Calculated properties

Within r2SCAN, orthorhombic LaZrIn2 (Pmmm) is found to have a Drude plasma frequency of 3.63 eV, a Fermi-surface rms average of vF of 4.84 ×10⁵ m/s, an interconnect figure of merit ρλ of 20.5 ×10⁻¹⁶ Ω m², a lowest plasma frequency ωp of 2.99 eV, a largest principal value of ωp of 4.35 eV and a best-axis ρλ of 14.8 ×10⁻¹⁶ Ω m².
Within r2SCAN, rhombohedral Th2PbC (R-3m) is found to have a total DOS at the Fermi energy calculated with SOC of 0.53 per eV per atom.
Within r2SCAN+rVV10, monoclinic K2Tl2Se2S (C2/m) is found to have a number of 3p electrons per potassium atom in filled states of 6.0, a VBM-referenced center of mass of the occupied K 3p partial DOS of -14.09 eV, a number of 6s electrons per thallium atom in filled states of 1.6, a VBM-referenced center of mass of the occupied Tl 6s partial DOS of -5.48 eV, a number of 6p electrons per thallium atom in filled states of 1.3 and a number of 4p electrons per selenium atom in filled states of 4.7.
Within r2SCAN shifted to the HSE06 gap + SOC, Rb2Sc2HfTe6 (C2/m) is found to have a computed offset of the absorption onset above the band gap of 0.59 eV, a direct absorption onset at α = 10 μm⁻¹ of 1.99 eV, an α_dir(589 nm) of 15 per μm and an ideal solar cell efficiency for a 0.5 μm thick absorber with direct absorption only of 15.4 %.
hexagonal BaPdTe (P-6m2) was studied in r2SCAN+rVV10 shifted to the HSE06 gap, where its no(589 nm) equals 3.95 and its n (E ∥ c, λ = 589 nm) equals 3.30.
orthorhombic Zr3C (Immm) was studied in r2SCAN, where its principal component of the electric field gradient at the carbon site equals 0.27 ×10²¹ V/m² and its asymmetry parameter of the electric field gradient at C equals 0.79.
Within r2SCAN+rVV10, triclinic HfSe4Br2Cl4 (P-1) is found to have an effective hole mass 18° away from the [1−1−1] direction of 1.8 m_0, a mh at 15° to the (001) plane normal of 4.3 m_0 and a mh at 15° to [100] of 19 m_0.
Within r2SCAN, tetragonal Nb7Au (P4/mmm) is found to have an unscreened intraband plasma energy of 5.34 eV, a minimum unscreened ħω_p over polarizations of 5.26 eV, a lowest plasmon energy ħω_pl of 11.45 eV, a localized surface plasmon resonance quality factor −ε1/ε2 at 633 nm of 0.34, a solar absorptance αs (opaque) of 32 % and a visible transmittance T_vis at a film thickness of 10 nm of 17 %.
tetragonal Sr2CuAu3Ge4 (P-4m2) was studied in r2SCAN, where its reflectance trough wavelength equals 470 nm and its dip reflectance equals 36 %.
orthorhombic CrNi14Ir (Amm2) was studied in r2SCAN, where its volume equals 11.0 Å3/atom.
Within r2SCAN, orthorhombic CuZn5 (Amm2) is found to have an absorption cross section per particle volume (C_abs/V) for a small sphere immersed in water, 400 to 700 nm of 6.6 μm²/μm³ and an absorption cross section per particle volume (C_abs/V) for a small sphere immersed in water, 700 to 1350 nm of 4.7 μm²/μm³.
Within r2SCAN, tetragonal LaFe2Si2 (I4/mmm) is found to have a L* (CIELAB colour) of 74, an a* value of 0.00, a yellowness (b*) of 2 and a CIELAB chroma C* of 2.
monoclinic Ca3Pd2Si4 (C2/m) was studied in r2SCAN, where its reflectance trough wavelength equals 510 nm and its dip reflectance equals 41 %.
Cu3HfSe4 (P-43m) was studied in r2SCAN, where its heat of formation equals -0.63 eV/atom.
Within r2SCAN+rVV10, monoclinic C7H4N2O2S2 (P21/c) is found to have a computed minimum direct band gap of 2.29 eV.
Within HSE06, orthorhombic K2Mg3SiP4 (C222) is found to have a computed electronic band gap of 1.96 eV.